Calculated properties

amorphous SiO2 with 4.1×10¹⁴ OH/cm², butylamine adsorbed, 1.45 nm² periodic slab model
functional: transition-state theory on ωB97M-V//r2SCAN+rVV10
remark: not checked against measurements; one patch of a glass that a learned potential made; the slab has a lower form
Arrhenius E_des for intact molecular desorption at 250 °C: 1.17 eV
log10 k_des (k_des in s⁻¹) for desorption of the intact molecule at 150 °C: 4.3
log10 k_des (k_des in s⁻¹) for desorption of the intact molecule at 250 °C: 7.0
log10 k_des (k_des in s⁻¹) for desorption of the intact molecule at 350 °C: 8.8
log10 k_des (k_des in s⁻¹) for desorption of the intact molecule at 450 °C: 10.1

amorphous In-Zn oxide (In:Zn = 1:5), O atom (bonded to 4 Zn; 2.74 Å from the defect) at interstitial H (charge -1; as a hydroxyl; nearest metals Zn at 2.3 Å, Zn at 2.3 Å, Zn at 2.6 Å, Zn at 2.7 Å and Zn at 2.9 Å)
functional: HSE06 on r2SCAN geometries
remark: such values missed their lab check; a learned potential made the glass; it may ionize in a larger cell; metals trap two of the electrons, and in HSE06 such forms are almost never as stable as charge +1
oxygen-17 quadrupolar coupling C_Q: -2.45 MHz

polar orthorhombic (Pca21) ZrO2 with Pb on 6.25% of the cation sites and compensating vacancies on 3.12% of the O sites, σ = 0, Zr30Pb2O62 SQS (one configuration), monodomain, direction 1 = longest axis, direction 3 = +P defined from the fluorite structure
functional: GGA-PBEsol
remark: not checked against measurements
stiffness matrix element C11: 323 GPa
stiffness matrix element C22: 317 GPa
stiffness matrix element C33: 314 GPa
stiffness matrix element C23: 106 GPa
stiffness matrix element C13: 95 GPa
stiffness matrix element C12: 120 GPa

the reaction cyclo[CH(SiI)CHCHCHCH]* → cyclo[CH(Si)CHCHCHCH]* + I* on Si-terminated NiSi2(111)
functional: harmonic transition-state theory on r2SCAN+rVV10//rev-vdW-DF2
remark: the same calculation in rev-vdW-DF2 missed its lab check on barriers
log10 kf(200 °C) in s⁻¹: 10.3
log10 kf(300 °C) in s⁻¹: 10.7
log10 kf(400 °C) in s⁻¹: 10.9
lg(k_rev/s⁻¹) at 300 °C, site-normalised, unit coverages: 10.2